First-principles data

compound; case; functional; remark; result
wurtzite ZnO co-doped with Na (8.33% of cation sites) and In (8.33% of cation sites); fully relaxed, single Zn₄₀Na₄In₄O₄₈ SQS, single domain; r2SCAN; not checked against measurements; "33 component of the piezoelectric stress tensor e 1.36 C m⁻²; 31 component of the piezoelectric stress tensor e -0.62 C m⁻²; 15 component of the piezoelectric stress tensor e -0.49 C m⁻²; piezoelectric stress constant e31,f of a clamped thin film -1.41 C m⁻²"
polar o-Hf₀.₅Zr₀.₅O₂ with 6.25% of the cations replaced by La and 1.56% of the O sites left vacant as compensation; (001)-oriented film, ε = -3% (biaxial), one Hf₁₅Zr₁₅La₂O₆₃ special quasirandom structure, monodomain, x1 along the long cell axis, x3 along P referenced to fluorite; r2SCAN+rVV10; "not checked against measurements; functionals disagree widely"; 33 component of the piezoelectric stress tensor e -0.48 C m⁻²
polar orthorhombic (Pca21) ZrO2 with La on 12.5% of the cation sites and compensating vacancies on 3.12% of the O sites; (001) film at +2% biaxial strain, one quasi-random Zr28La4O62 cell, single domain, axis 1 the long one and 3 along the polarization as counted from fluorite; LDA; "not checked against measurements; the polar phase is strongly distorted"; "33 component of the piezoelectric stress tensor e -0.56 C m⁻²; 31 component of the piezoelectric stress tensor e -0.70 C m⁻²; 32 component of the piezoelectric stress tensor e -1.06 C m⁻²; 15 component of the piezoelectric stress tensor e 0.04 C m⁻²; 24 component of the piezoelectric stress tensor e 0.86 C m⁻²"
polar o-ZrO₂ with 3.12% of the cations replaced by Mn and 1.56% of the O sites left vacant as compensation; stress-free, one Zr₃₁MnO₆₃ SQS, monodomain, 1 = long axis, 3 = polarization direction with fluorite as the nonpolar reference; PBEsol; not checked against measurements; "33 component of the piezoelectric stress tensor e -1.41 C m⁻²; 31 component of the piezoelectric stress tensor e -1.44 C m⁻²; 32 component of the piezoelectric stress tensor e -1.75 C m⁻²; 15 component of the piezoelectric stress tensor e -0.23 C m⁻²; 24 component of the piezoelectric stress tensor e 0.74 C m⁻²"
columnar-ordered Mg-substituted wurtzite ZnO (Mg on 50% of cation sites, filled columns parallel to the c axis); relaxed lattice, Zn₂₄Mg₂₄O₄₈ simulation cell, single ferroelectric domain; r2SCAN; not checked against measurements; "33 component of the piezoelectric stress tensor e 1.45 C m⁻²; 31 component of the piezoelectric stress tensor e -0.63 C m⁻²; 15 component of the piezoelectric stress tensor e -0.45 C m⁻²; piezoelectric stress constant e31,f of a clamped thin film -1.43 C m⁻²"
polar o-ZrO₂ with 6.25% of the cations replaced by La and 1.56% of the O sites left vacant as compensation; (001)-oriented film, ε = +3% (biaxial), one Zr₃₀La₂O₆₃ special quasirandom structure, monodomain, x1 along the long cell axis, x3 along P referenced to fluorite; LDA; not checked against measurements; "33 component of the piezoelectric stress tensor e -2.54 C m⁻²; 31 component of the piezoelectric stress tensor e -3.01 C m⁻²; 32 component of the piezoelectric stress tensor e -2.26 C m⁻²; 15 component of the piezoelectric stress tensor e -0.65 C m⁻²; 24 component of the piezoelectric stress tensor e 0.44 C m⁻²"
wurtzite ZnO; (0001) film at 0% biaxial strain, single domain; LDA; not checked against measurements; "33 component of the piezoelectric stress tensor e 1.32 C m⁻²; 31 component of the piezoelectric stress tensor e -0.69 C m⁻²; 15 component of the piezoelectric stress tensor e -0.53 C m⁻²; piezoelectric stress constant e31,f of a clamped thin film -1.37 C m⁻²"
wurtzite ZnO with Na on 4.17% of the cation sites and B on 4.17% of the cation sites; stress-free, one quasi-random Zn44Na2B2O48 cell, single domain; r2SCAN+rVV10; not checked against measurements; "33 component of the piezoelectric stress tensor e 1.26 C m⁻²; 31 component of the piezoelectric stress tensor e -0.61 C m⁻²; 15 component of the piezoelectric stress tensor e -0.51 C m⁻²; piezoelectric stress constant e31,f of a clamped thin film -1.26 C m⁻²"
w-ZnO:Be with Be at 8.33% of cation sites; fully relaxed, single Zn₄₄Be₄O₄₈ SQS, single domain; r2SCAN; not checked against measurements; "33 component of the piezoelectric stress tensor e 1.22 C m⁻²; 31 component of the piezoelectric stress tensor e -0.62 C m⁻²; 15 component of the piezoelectric stress tensor e -0.48 C m⁻²; piezoelectric stress constant e31,f of a clamped thin film -1.21 C m⁻²"
polar orthorhombic (Pca21) HfO2 with B on 12.5% of the cation sites and compensating vacancies on 3.12% of the O sites; stress-free, one quasi-random Hf28B4O62 cell, single domain, axis 1 the long one and 3 along the polarization as counted from fluorite; LDA; not checked against measurements; "33 component of the piezoelectric stress tensor e -0.85 C m⁻²; 31 component of the piezoelectric stress tensor e -0.94 C m⁻²; 32 component of the piezoelectric stress tensor e -0.69 C m⁻²; 15 component of the piezoelectric stress tensor e -0.18 C m⁻²; 24 component of the piezoelectric stress tensor e 0.35 C m⁻²"
polar o-Hf₀.₅Zr₀.₅O₂ with 3.12% of the cations replaced by Mg and 1.56% of the O sites left vacant as compensation; (111)-oriented film, ε = -1% (biaxial), one Zr₁₆Hf₁₅MgO₆₃ special quasirandom structure, monodomain, x1 along the long cell axis, x3 along P referenced to fluorite; LDA; not checked against measurements; "33 component of the piezoelectric stress tensor e -1.68 C m⁻²; 31 component of the piezoelectric stress tensor e -0.90 C m⁻²; 32 component of the piezoelectric stress tensor e -1.50 C m⁻²; 15 component of the piezoelectric stress tensor e -0.13 C m⁻²; 24 component of the piezoelectric stress tensor e 0.75 C m⁻²"
polar o-ZrO₂ with 3.12% of the cations replaced by Ba and 1.56% of the O sites left vacant as compensation; (111)-oriented film, ε = -1% (biaxial), one Zr₃₁BaO₆₃ special quasirandom structure, monodomain, x1 along the long cell axis, x3 along P referenced to fluorite; PBEsol; not checked against measurements; "33 component of the piezoelectric stress tensor e -1.83 C m⁻²; 31 component of the piezoelectric stress tensor e -1.35 C m⁻²; 32 component of the piezoelectric stress tensor e -2.05 C m⁻²; 15 component of the piezoelectric stress tensor e -0.21 C m⁻²; 24 component of the piezoelectric stress tensor e 0.70 C m⁻²"
wurtzite AlN co-doped with B (8.33% of cation sites) and Y (8.33% of cation sites); fully relaxed, single Al₄₀B₄Y₄N₄₈ SQS, single domain; HSE06; not checked against measurements; "33 component of the piezoelectric stress tensor e 1.75 C m⁻²; 31 component of the piezoelectric stress tensor e -0.49 C m⁻²; 15 component of the piezoelectric stress tensor e -0.34 C m⁻²; piezoelectric stress constant e31,f of a clamped thin film -1.15 C m⁻²"
polar o-Hf₀.₅Zr₀.₅O₂ with 6.25% of the cations replaced by Gd and 1.56% of the O sites left vacant as compensation; (001)-oriented film, ε = -2% (biaxial), one Hf₁₅Zr₁₅Gd₂O₆₃ special quasirandom structure, monodomain, x1 along the long cell axis, x3 along P referenced to fluorite; r2SCAN; not checked against measurements; "33 component of the piezoelectric stress tensor e -0.80 C m⁻²; 31 component of the piezoelectric stress tensor e -0.78 C m⁻²; 32 component of the piezoelectric stress tensor e -1.68 C m⁻²; 15 component of the piezoelectric stress tensor e -0.03 C m⁻²; 24 component of the piezoelectric stress tensor e 0.79 C m⁻²"
wurtzite AlN co-doped with Zn (8.33% of cation sites) and Zr (8.33% of cation sites); (0001)-oriented film at -1% biaxial strain, single Al₄₀Zn₄Zr₄N₄₈ special quasirandom structure, monodomain; r2SCAN+rVV10; not checked against measurements; "33 component of the piezoelectric stress tensor e 1.56 C m⁻²; 31 component of the piezoelectric stress tensor e -0.72 C m⁻²; 15 component of the piezoelectric stress tensor e -0.41 C m⁻²; piezoelectric stress constant e31,f of a clamped thin film -1.26 C m⁻²"
wurtzite AlN with Mg on 25% of the cation sites and Ti on 25% of the cation sites; stress-free, one quasi-random Al24Mg12Ti12N48 cell, single domain; r2SCAN+rVV10; not checked against measurements; "33 component of the piezoelectric stress tensor e 2.08 C m⁻²; 31 component of the piezoelectric stress tensor e -0.58 C m⁻²; 15 component of the piezoelectric stress tensor e -0.19 C m⁻²; piezoelectric stress constant e31,f of a clamped thin film -1.82 C m⁻²"
polar o-ZrO₂ with 6.25% of the cations replaced by Ge; (001)-oriented film, ε = -3% (biaxial), one Zr₃₀Ge₂O₆₄ special quasirandom structure, monodomain, x1 along the long cell axis, x3 along P referenced to fluorite; PBEsol; not checked against measurements; "33 component of the piezoelectric stress tensor e -0.83 C m⁻²; 31 component of the piezoelectric stress tensor e -1.02 C m⁻²; 32 component of the piezoelectric stress tensor e -2.41 C m⁻²; 15 component of the piezoelectric stress tensor e -0.05 C m⁻²; 24 component of the piezoelectric stress tensor e 0.99 C m⁻²"
wurtzite Al0.75Sc0.25N with Zn on 4.17% of the cation sites and Hf on 4.17% of the cation sites; stress-free, one quasi-random Al32Sc12Hf2Zn2N48 cell, single domain; HSE06; not checked against measurements; "33 component of the piezoelectric stress tensor e 2.35 C m⁻²; 31 component of the piezoelectric stress tensor e -0.69 C m⁻²; 15 component of the piezoelectric stress tensor e -0.28 C m⁻²; piezoelectric stress constant e31,f of a clamped thin film -2.04 C m⁻²"
wurtzite AlN with Ca on 8.33% of the cation sites and Si on 8.33% of the cation sites; (0001) film at +3% biaxial strain, one quasi-random Al40Ca4Si4N48 cell, single domain; r2SCAN+rVV10; not checked against measurements; "33 component of the piezoelectric stress tensor e 2.11 C m⁻²; 31 component of the piezoelectric stress tensor e -0.40 C m⁻²; 15 component of the piezoelectric stress tensor e -0.15 C m⁻²; piezoelectric stress constant e31,f of a clamped thin film -1.26 C m⁻²"
wurtzite AlN co-doped with Ga (8.33% of cation sites) and Gd (8.33% of cation sites); fully relaxed, single Al₄₀Ga₄Gd₄N₄₈ SQS, single domain; r2SCAN+rVV10; not checked against measurements; "33 component of the piezoelectric stress tensor e 1.49 C m⁻²; 31 component of the piezoelectric stress tensor e -0.57 C m⁻²; 15 component of the piezoelectric stress tensor e -0.38 C m⁻²; piezoelectric stress constant e31,f of a clamped thin film -1.06 C m⁻²"
polar orthorhombic (Pca21) HfO2 with Gd on 12.5% of the cation sites and Ta on 12.5% of the cation sites; stress-free, one quasi-random Hf24Gd4Ta4O64 cell, single domain, axis 1 the long one and 3 along the polarization as counted from fluorite; LDA; not checked against measurements; "33 component of the piezoelectric stress tensor e -1.72 C m⁻²; 31 component of the piezoelectric stress tensor e -1.44 C m⁻²; 32 component of the piezoelectric stress tensor e -1.42 C m⁻²; 15 component of the piezoelectric stress tensor e -0.17 C m⁻²; 24 component of the piezoelectric stress tensor e 0.80 C m⁻²"
noncentrosymmetric orthorhombic Pca2₁ polymorph of ZrO₂; (011) layer strained biaxially by +3%, no domain walls, long axis as 1 and polarization direction as 3, fluorite taken as the nonpolar reference; PBEsol; not checked against measurements; "33 component of the piezoelectric stress tensor e -2.02 C m⁻²; 31 component of the piezoelectric stress tensor e -3.73 C m⁻²; 32 component of the piezoelectric stress tensor e -2.53 C m⁻²; 15 component of the piezoelectric stress tensor e -0.68 C m⁻²; 24 component of the piezoelectric stress tensor e 0.69 C m⁻²"
polar Pca2₁ phase of HfO₂ with 6.25 cat.% Al and 6.25 cat.% V; stress-free, one Hf₂₈Al₂V₂O₆₄ SQS, monodomain, 1 = long axis, 3 = polarization direction with fluorite as the nonpolar reference; r2SCAN; not checked against measurements; "33 component of the piezoelectric stress tensor e -2.11 C m⁻²; 31 component of the piezoelectric stress tensor e -3.50 C m⁻²; 32 component of the piezoelectric stress tensor e -1.66 C m⁻²; 15 component of the piezoelectric stress tensor e -0.66 C m⁻²; 24 component of the piezoelectric stress tensor e 0.74 C m⁻²"
w-AlN:Er with Er at 16.7% of cation sites; fully relaxed, single Al₄₀Er₈N₄₈ SQS, single domain; HSE06; not checked against measurements; "33 component of the piezoelectric stress tensor e 1.81 C m⁻²; 31 component of the piezoelectric stress tensor e -0.72 C m⁻²; 15 component of the piezoelectric stress tensor e -0.35 C m⁻²; piezoelectric stress constant e31,f of a clamped thin film -1.47 C m⁻²"